First-principles data

The (001) surface of Ni3Bi4 (C2/m) (5.4 Å film) was studied in r2SCAN+rVV10, where its DOS within ~0.2 eV of EF equals 0.506 states/eV per atom.
Within DFT-PBE, a slab model of the (110) surface of V2CB (film thickness ~8 Å, {100}-oriented with respect to the parent cubic axes, Nb in place of the outermost V) is found to have a DOS within ~0.2 eV of EF of 0.376 states/eV per atom.
Within DFT (LDA), a (110)-oriented surface of WTiSi4 (F222) (8.0-Å-thick slab) is found to have a DOS within ~0.2 eV of EF of 0.510 states/eV per atom.
In the lab, Co (P63/mmc) shows an ordered moment of 1.72 μB (for Co, 0 K, neutron diffraction). cobalt (Fd-3m) was studied in DFT-PBE, where its DOS within ~0.2 eV of EF equals 1.157 states/eV per atom, its spin polarization ratio near the Fermi energy equals -74.82 % and its maximum atom-resolved spin moment equals 1.811 Bohr magnetons.
Within optB88-vdW, a (010)-oriented surface of Cu5Ni (Cmmm) (5.3-Å-thick slab) is found to have a DOS within ~0.2 eV of EF of 0.329 states/eV per atom.
A (11-20)-oriented surface of RuMo (P-6m2) (6.8-Å-thick slab) was studied in DFT-PBE, where its DOS within ~0.2 eV of EF equals 1.142 states/eV per atom.
A (110)-oriented surface of Al3Pt2Nb (Pmc21) (3.7-Å-thick slab) was studied in DFT-PBEsol (remark: doubtful), where its DOS within ~0.2 eV of EF equals 0.393 states/eV per atom.
A (110)-oriented surface of CuAu-type BiLi (11.8-Å-thick slab) was studied in DFT-PBEsol (remark: doubtful), where its DOS within ~0.2 eV of EF equals 0.348 states/eV per atom.
A (101)-oriented surface of Fe2CaP2 (I4/mmm) (3.6-Å-thick slab) was studied in DFT-PBE (remark: doubtful), where its DOS within ~0.2 eV of EF equals 1.116 states/eV per atom.
A slab model of the (110) surface of AgSc (approx. thickness 12 Å, Cd instead of the outermost Sc) was studied in PW91, where its DOS within ~0.2 eV of EF equals 0.703 states/eV per atom.
A (101)-oriented surface of Ta2Be (I4/mcm) (7.5-Å-thick slab) was studied in DFT-PBEsol, where its DOS within ~0.2 eV of EF equals 0.983 states/eV per atom.
Within DFT-PBEsol, a (010)-oriented surface of molybdenum diphosphide (Cmc21) (22.3-Å-thick slab) is found to have a DOS within ~0.2 eV of EF of 0.218 states/eV per atom.
A nanosheet of ReWS3Te (P21/m) (3-layer) was studied in DFT (LDA), where its DOS within ~0.2 eV of EF equals 0.406 states/eV per atom.
Within DFT-PBEsol, the (110) surface of AgPAsI (Pmm2) (11.0 Å film) (remark: doubtful: the cells may differ in a second way, such as a distortion that only some of them made, so their differences needn't come from the stated change) is found to have a DOS within ~0.2 eV of EF of 0.186 states/eV per atom.
A (010)-oriented surface of WTa2CN2 (Amm2) (18.4-Å-thick slab) was studied in DFT-PBEsol, where its DOS within ~0.2 eV of EF equals 0.345 states/eV per atom.
Within DFT-PBE, the (110) surface of FeCo2Pt (Pmmm) (4.2 Å film) is found to have a DOS within ~0.2 eV of EF of 1.015 states/eV per atom, a spin polarization ratio near the Fermi energy of -55.42 % and a maximum atom-resolved spin moment of 2.729 Bohr magnetons.